crystal; system; theory; remark; result
protonolysis reaction MoCl₅ + (CH₃)₃CNH₂ → Mo((CH₃)₃CNH)Cl₄ + HCl in the gas phase; -; PBE0-D3(BJ)//ωB97X-D3(BJ); the same calculation in ωB97M-V missed its lab check on activation energies; enthalpy of the doublet transition state relative to the separated reactants at 298 K 6.9 kJ/mol
the gas-phase protolysis ZrCl4 + CH3OH → Zr(CH3O)Cl3 + HCl; -; PW6B95-D3(BJ)//ωB97X-D3(BJ); the same calculation in ωB97M-V missed its lab check on activation energies; enthalpy barrier at 298 K with respect to the free reactants on the singlet potential energy surface 3.2 kJ/mol
gas-phase reaction CH3CH2OH → C2H4 + H2O; -; RPBE//PBE0-D3(BJ); the same calculation in ωB97M-V missed its lab check on main-group barriers; enthalpy barrier at 298 K for one step 235.8 kJ/mol
gas-phase oxidative addition Pt(acac)2 + HCl → PtH(acac)2Cl; acac: acetylacetonate; ωB97M-V//ωB97X-D3(BJ); "this method missed its lab check on activation energies; a far lower saddle may exist"; enthalpy barrier at 298 K with respect to the free reactants on the singlet potential energy surface 281.8 kJ/mol
gas-phase reaction SeH(NHtBu) → SeH(NH2) + Me2C=CH2; -; ωB97M(2)//PBE0-D3(BJ); not checked against measurements; one-step enthalpic barrier at 298 K 276.9 kJ/mol
gas-phase reaction AsH2(CF3) → AsH + CHF3; -; r2SCAN-D4//PBE0-D3(BJ); "not checked against measurements; the products need a change of spin"; one-step enthalpic barrier at 298 K 246.6 kJ/mol
vapor-phase conversion of AlF₃ and CH₃ into AlF₂ and CH₃F by an abstraction mechanism; -; CCSD(T)//ωB97X-D3(BJ); the same calculation in ωB97M-V missed its lab check on activation energies; enthalpy of the doublet transition state relative to the separated reactants at 298 K 214.3 kJ/mol
the gas-phase reaction Al(iBu)3 + NH3 → Al(iBu)2(NH2) + isobutane; -; CCSD(T)//PBE0-D3(BJ); "not checked against measurements; the barrier from the reactants' complex may be much higher"; ΔH‡ (298 K), one step, relative to separated reactants 20.6 kJ/mol
gas-phase reaction ZnH(OEt) → ZnH(OH) + C2H4; -; PBE0-D3(BJ); not checked against measurements; "one-step enthalpic barrier at 298 K 247.2 kJ/mol; Δ‡S (one step, 298 K, 1 bar) 2 J/(mol K)"
abstraction reaction Ga(C₂H₅)₃ + H → Ga(C₂H₄)(C₂H₅)₂ + H₂ in the gas phase; -; PBE0-D3(BJ)//ωB97X-D3(BJ); the same calculation in ωB97M-V missed its lab check on activation energies; enthalpy of the doublet transition state relative to the separated reactants at 298 K 2.5 kJ/mol
gas-phase oxidative addition Mo(CH2CHCH2)Cp(CO) + SiH2Cl2 → Mo(CH2CHCH2)(SiH2Cl)CpCl(CO); -; ωB97M-V//ωB97X-D3(BJ); "this method missed its lab check on activation energies; part of the path wasn't followed, so the barrier may be higher"; enthalpy barrier at 298 K with respect to the free reactants on the singlet potential energy surface -26.2 kJ/mol
homogeneous gas-phase protolytic reaction between AlH(CH₃)₂ and H₂O₂ producing Al(CH₃)₂(OOH) and H₂; -; r2SCAN-D4//ωB97X-D3(BJ); the same calculation in ωB97M-V missed its lab check on activation energies; enthalpy barrier at 298 K with respect to the free reactants on the singlet potential energy surface -45.4 kJ/mol
the gas-phase reaction Nb((CH3)3CN)(N(CH3)2)3 → Nb((CH3)3CN)(CH3NCH2)(N(CH3)2) + HN(CH3)2; -; r2SCAN+rVV10//PBE0-D3(BJ); "the same calculation in ωB97M-V missed its lab check on main-group barriers; the saddle lies below the separated products"; enthalpy barrier at 298 K for one step 135.0 kJ/mol
the gas-phase reaction SiHMe(OEt)2 → SiH2Me(OEt) + MeCHO; -; ωB97M-V//PBE0-D3(BJ); not checked against measurements; "one-step enthalpic barrier at 298 K 276.6 kJ/mol; single-step Gibbs free energy barrier at 298 K and 1 bar 280 kJ/mol; single-step Gibbs free energy barrier at 500 K and 1 bar 282 kJ/mol; single-step Gibbs free energy barrier at 700 K and 1 bar 283 kJ/mol"
the gas-phase reaction SiBr3CH3 → SiBr2CH2 + HBr; -; optB88-vdW//PBE0-D3(BJ); "the same calculation in ωB97M-V missed its lab check on main-group barriers; the saddle lies below the separated products"; enthalpy barrier at 298 K for one step 285.3 kJ/mol
the gas-phase reaction Mg(EtCp)2 + H2O → Mg(EtCp)(OH) + EtCpH; -; ωB97M-V//PBE0-D3(BJ); "not checked against measurements; the saddle lies below the separated products; the barrier from the reactants' complex may be much higher"; "ΔH‡ (298 K), one step, relative to separated reactants 15.4 kJ/mol; GTS − ΣG(separated reactants) at 298 K and 1 bar, one step 60 kJ/mol; GTS − ΣG(separated reactants) at 500 K and 1 bar, one step 90 kJ/mol; GTS − ΣG(separated reactants) at 700 K and 1 bar, one step 120 kJ/mol"